## W (110), bare, reaction WF6 → WF5* + F* at a full inhibitor layer of butanethiol (bound by BuSH → C4H9S* + ½ H2; 6.1 per nm²), less one molecule per cell,, supercell area of 1.48 nm²
rev-vdW-DF2//r2SCAN+rVV10 results
remark: not checked against measurements; the inhibitors move aside, over an unknown barrier; the reference layer relaxed to a lower form
reaction energy (from the separated reactants to the adsorbed products): -1.94 eV

## Cu (100), bare, reaction [C4H9S]* + Ru(EtCp)2 → EtCp* + [C4H9S]Ru(EtCp) (Ru(EtCp)2 = bis(ethylcyclopentadienyl)ruthenium) at a full inhibitor layer of butanethiol (bound by BuSH → C4H9S* + ½ H2; 5.9 per nm²), less one molecule per cell,, surface cell area 1.01 nm², p = 10 Pa
transition-state theory on optB88-vdW//r2SCAN+rVV10 results
remark: not checked against measurements; a higher saddle may lie on the way; an inhibitor lifts off the surface, over an unknown barrier; crowded by its periodic images; from a constrained structure, not a true saddle; includes a rearrangement of the surface; the reference layer relaxed to a lower form; the top may be a constrained point on the way into the layer; with estimated vibrations
log10 of the rate constant of the reaction from the adsorbed state in s⁻¹ (250 °C): -16.1